Simulation summary

With r2SCAN meta-GGA, we obtain for TaW in P4/nmm (m/n superlattice, m = 2, n = 2) a ρλ product along [001] of 7.970 10⁻¹⁶ Ω m².

With r2SCAN meta-GGA, we obtain for AlB2-type HfB2 in P6/mmm a ρλ product along [001] of 23.19 10⁻¹⁶ Ω m².

Calculations on rhombohedral Sb in R$\bar{3}$m with PBE+D4 (remark: doubtful) yield a ρλ product along [001] of 107.9 10⁻¹⁶ Ω m².

With optB88-vdW, we obtain for Be in P6$_{3}$/mmc (+1.2% uniaxial deformation along [0001]) a ρλ product along [001] of 26.39 10⁻¹⁶ Ω m², an energy difference ΔE with respect to the unstrained lattice of 1.276 meV/atom and a longitudinal stress in uniaxial tension (+) or compression (−) of 4.426 GPa.

With DFT (PBEsol), we obtain for TaVMoP$_{3}$ in P3m1 (keeping the TaNbMoP$_{3}$ lattice) a ρλ product along [001] of 23.94 10⁻¹⁶ Ω m².

Calculations on CaRh2P2 in I4/mmm with DFT (PBEsol) yield a ρλ product along [001] of 12.66 10⁻¹⁶ Ω m².

With DFT (PBE), we obtain for fcc Ca in Fm$\bar{3}$m (+2% (111) biaxial strain, out-of-plane dimension fixed) a ρλ product along [001] of 13.41 10⁻¹⁶ Ω m², an energy difference ΔE with respect to the unstrained lattice of 5.051 meV/atom and an average in-plane stress (tensile positive) of 1.020 GPa.

Calculations on rutile OsO$_{2}$ (P = 10 GPa) with DFT (PBEsol) yield a ρλ product along [001] of 15.82 10⁻¹⁶ Ω m².

With DFT (PBEsol), we obtain for LiCu2P2 in I4/mmm a ρλ product along [001] of 16.29 10⁻¹⁶ Ω m².

With r2SCAN meta-GGA, we obtain for LaRhSi$_{3}$ in I4mm a ρλ product along [001] of 18.35 10⁻¹⁶ Ω m².

With DFT (PBEsol), we obtain for α-Mg (+0.5% equibiaxial strain in (0001)) a ρλ product along [001] of 8.991 10⁻¹⁶ Ω m², an energy difference ΔE with respect to the unstrained lattice of 0.348 meV/atom and an average in-plane stress (tensile positive) of 0.403 GPa.

Calculations on BaAl4 in I4/mmm with DFT (PBEsol) yield a ρλ product along [001] of 52.14 10⁻¹⁶ Ω m².

With r2SCAN meta-GGA, we obtain for hcp Zn (+1.2% equibiaxial strain in (0001)) a ρλ product along [001] of 6.816 10⁻¹⁶ Ω m², an energy difference ΔE with respect to the unstrained lattice of 2.624 meV/atom and an average in-plane stress (tensile positive) of 1.774 GPa.

Calculations on YOs$_{2}$Si$_{2}$ in I4/mmm with r2SCAN meta-GGA yield a ρλ product along [001] of 9.346 10⁻¹⁶ Ω m².

Calculations on ReC2 in P63/mmc (on the lattice of ReB2) with r2SCAN meta-GGA yield a ρλ product along [001] of 5.208 10⁻¹⁶ Ω m².

Calculations on hcp Re (+2.4% equibiaxial strain in (0001)) with AM05 yield a ρλ product along [001] of 4.785 10⁻¹⁶ Ω m², an energy difference ΔE with respect to the unstrained lattice of 36.68 meV/atom and an average in-plane stress (tensile positive) of 16.35 GPa.